Simulation summary

Q: What does r²SCAN+U give for Cr4B6O15 in P2_1, #4?
A: The E_f is -2.53 eV per atom.